First-principles data

| crystal | symmetry | system | functional | remark | result | expt. |
|---|---|---|---|---|---|---|
| Fe₂Co₄AlGa | P4/nmm | - | DFT (r2SCAN) | - | total magnetic moment per atom 1.27 μ_B/atom | - |
| Ca₂TiSnPN₃ | Pm | - | DFT (r2SCAN) | - | calculated lowest direct bandgap 0.450 eV | - |
| CaScCu₂Ge₂ | P3̄m1 | - | DFT (PBEsol) | - | atomic volume 17.8 Å³/atom | - |
| LiSc₂BiO₆ | R3 | ε_biax = -2.25% in the (0001) plane, all other strains zero | HISS | - | calculated lowest direct bandgap 5.010 eV; hole effective mass (harmonic mean over directions) 1.686 mₑ | - |
| orpiment (arsenic trisulfide) | - | -3.6% uniaxial deformation along [001], cell otherwise fixed | GW (G0W0@HSE06) | - | calculated E_g 2.81 eV | unstrained As2S3 (monoclinic, P21/c): band gap 2.5 eV |
| Sb₂RuFeO₆ | Cm | -4.5% uniaxial deformation along [100], cell otherwise fixed | DFT (PBEsol) | - | DOS within ~0.2 eV of E_F 0.668 states/eV per atom; spin polarization around the Fermi energy -35.31 %; maximum site-projected spin moment 3.366 μ_B | - |
| Nb₂AsP | Cm | - | DFT (r2SCAN) | - | minimum distance from As to its nearest neighbors 2.590 angstrom; longest As–X distance (X = first-shell neighbor) 2.624 angstrom | - |
| NaGeBiTe₃ | P3m1 | - | PET-OMat-S (machine-learned potential) | without LO-TO splitting | highest phonon wavenumber at q = 0 (without LO–TO splitting) 156 1/cm | - |